DFT results

formula	symmetry	system	theory	remark	result
ZnRu$_6$Ta$_5$	Cmmm	99Ru Mössbauer spectrum	r²SCAN	-	mean isomer shift δ with respect to metallic ruthenium -0.11 mm/s
Al$_5$Ir	I4/mcm	-	r²SCAN	metallic, and in good metals electrons carry most of the heat	electronic thermal conductivity from the Wiedemann–Franz law at 300 K 13 W m⁻¹ K⁻¹; B/G 2.10; longitudinal speed of sound 5.98 km s⁻¹; transverse wave speed c$_T$ 3.23 km s⁻¹; average elastic wave velocity v$_m$ 3.60 km s⁻¹; Debye temperature T$_D$ 420 K; κ$_L$,min 1.1 W m⁻¹ K⁻¹